Computed values

Crystal	Symmetry	Case	Theory	Remark	Result
trigonal CaRu2O6	#162	-	GGA-PBEsol	-	enthalpy of formation -1.50 eV per atom
tetragonal Y4ScAs5	#87	-	HSE	-	calculated energy gap 0.00 eV
orthorhombic Co10Ni5Pt	#71	-	EAM (force field)	-	Voigt–Reuss–Hill shear modulus 66.13 GPa; E_Hill 176.9 GPa; frequency of the highest optical mode at Γ in the computed cell 311.5 cm^-1; E_mix (ref. Co5Pt3 and Co5Ni3, both Cmmm) -7.556 meV atom⁻¹; polycrystalline Poisson's ratio ν (Hill average) 0.338; longitudinal sound speed in the polycrystalline material 5.198 km/s
orthorhombic BaSrSn2O4	#25	-	GGA-PBEsol	doubtful	static dielectric constant ε0 9.5
Y8Ag2Ga	-	thin (100)-oriented layer, thickness ≈ 8 Å, indices referred to the ordered cell, Li substituted for the outermost Ag	WC	-	calculated energy gap 0.00 eV
monoclinic Y2PdGa2	#12	(010) facet, 4.3 Å slab	HSE	-	calculated energy gap 0.00 eV
tetragonal CaPd2GaGe	#129	neutral gallium interstitial, supercell size: 30 atoms, reference: pure elements	GGA-PBEsol	-	ΔEf 1.50 eV
trigonal Sc6PtBi2	#157	neutral bismuth interstitial, supercell size: 27 atoms, reference: pure elements	MS2	doubtful: it includes the strain energy of another functional's geometry	ΔEf 1.23 eV
MnCu2O5	C2/m	neutral O vacancy (2-fold site), 32-atom cell	GGA-PBEsol	-	average DOS within approximately ±0.4 eV of the Fermi level 0.549 states/eV per atom; near-EF spin polarization 5.67 %; net spin magnetic moment per cell 1.752 μB
monoclinic Ba3Au2Ge4	#12	-	TM	-	average DOS within approximately ±0.2 eV of the Fermi level 0.567 states/eV per atom
rhombohedral TaNb	#166	-	r²SCAN	-	crystallographic density Dx 12.28 g/cm^3; avg. NN distance rNN 2.834 Å; unit cell dimension a 5.342 Å; length of lattice vector c 13.49 Å; average bond length from Nb to its 6 closest atoms 2.690 Å; average bond length from Ta to its 6 closest atoms 3.008 Å
tetragonal Y2Sc4Ge3O2	#139	neutral germanium vacancy (8-fold site), supercell size: 33 atoms, reference: pure elements	GGA-PBEsol	-	ΔEf 3.71 eV
cubic barium calcium tungstate	#225	(110) facet, 8.9 Å slab	HISS+SOC	-	valence band maximum below the vacuum level 6.78 eV
tetragonal Sc4RuZn	#123	neutral zinc on the ruthenium site, periodic cell with 24 atoms	HSE	-	calculated highest occupied to lowest unoccupied eigenvalue gap 0.000 eV
trigonal barium zinc oxysulfide	#156	(11-20) facet, 8.0 Å slab	GGA-PBEsol	-	CBM depth below vacuum 1.94 eV
monoclinic Ta2Mo2SSe7	#6	substitutional tellurium impurity at the selenium site (site 4 of 7), on 1 of 14 sublattice sites	r2SCAN+D3(BJ)	-	average DOS within approximately ±0.4 eV of the Fermi level 0.490 states/eV per atom
TiTaMn	-	thin (110)-oriented layer, ~11 Å thick, outermost Mn replaced by Hf	OFR2	-	work function 4.17 eV
Rh2B	Pnma	(010) surface, 3.8 Å film	HISS+SOC	-	average DOS within approximately ±0.2 eV of the Fermi level 0.597 states/eV per atom
triclinic In4AlAsSb4	#1	substitutional cadmium impurity at the indium site (site 2 of 4), on 1 of 12 sublattice sites	r2SCAN+D4	doubtful	energy of substitution 0.62 eV
tetragonal NiGe4	#125	(101) facet, 7.6 Å slab	GGA-PBEsol	-	work function 4.42 eV
monoclinic Mg2Ge2P3Sb	#5	-	GGA-PBEsol	-	direction-averaged hole mass mh (harmonic mean) 0.213 mₑ; Voigt–Reuss–Hill shear modulus 25.74 GPa; E_Hill 67.55 GPa; frequency of the highest optical mode at Γ in the computed cell 370.3 cm^-1; polycrystalline Poisson's ratio ν (Hill average) 0.312; longitudinal sound speed in the polycrystalline material 5.150 km/s
cubic MoMnIrSi	#216	-	vdW-DF	doubtful	average DOS within approximately ±0.2 eV of the Fermi level 0.325 states/eV per atom; average Fermi velocity 3.471 10⁵ m/s; near-EF spin polarization 35.08 %; maximum local spin moment 2.675 μB
monoclinic CrPt2Al4	#12	substitutional silicon impurity at the aluminum site (11-fold site), on 1 of 24 sublattice sites	GGA-PBEsol	doubtful	net spin magnetic moment per cell 0.168 μB
monoclinic Ca2Ni3O8	#12	(110) facet, 15.0 Å slab	HSE	-	calculated energy gap 2.05 eV
rhombohedral ScCd3InO6	#160	substitutional zinc impurity at the indium site, on 1 of 4 sublattice sites	GGA-PBEsol	doubtful: the moment doesn't fit the electron count, so bands are partly filled on this k-mesh	net spin magnetic moment per cell 0.607 μB; maximum local spin moment 0.072 μB
rhombohedral RbNaHg2Br6	#148	substitutional gallium impurity at the mercury site, on 1 of 8 sublattice sites	GGA-PBEsol	-	net spin magnetic moment per cell 1 μB; maximum local spin moment 0.354 μB
trigonal BaV2CoO8	#147	-	GGA-PBEsol	doubtful	C44 41.93 GPa; polycrystalline Poisson's ratio ν (Hill average) 0.139; longitudinal sound speed in the polycrystalline material 4.287 km/s; aggregate shear-wave velocity VS 2.776 km/s; Debye temperature derived from elastic moduli 380.3 K
PdTeSe	P21/m	(010) surface, 9.8 Å film	HSE12s	doubtful: it includes the strain energy of another functional's geometry	surface energy γ 0.54 J/m²
MnCoPtGa	-	thin (110)-oriented layer, ~8 Å thick, outermost Co replaced by Fe	HSE	-	calculated energy gap 0.00 eV
K3NiO2	P41212	Ag substituting for Ni, 1 in 4	HSE	doubtful: two programs disagree under PBEsol	net spin magnetic moment per cell 3 μB
tetragonal Y2AgSn	#123	substitutional lithium impurity at the silver site, on 1 of 8 sublattice sites	GGA-PBEsol	-	energy of substitution 0.20 eV
tetragonal RuPt4Pd	#123	(110) facet, 5.8 Å slab	GGA-PBEsol	-	average DOS within approximately ±0.2 eV of the Fermi level 1.459 states/eV per atom